First-principles data

Compound; Method; Remark; Ead, free-atom reference (negative for exothermic adsorption) [eV]
a single Mn adatom on monolayer WS2; rev-vdW-DF2; "the same calculation in r2SCAN+rVV10 missed its lab check on metal adatoms; functionals disagree on its spin"; -0.726
a single Zn adatom on Al(111); r²SCAN+rVV10; this method missed its lab check on metal adatoms; -0.955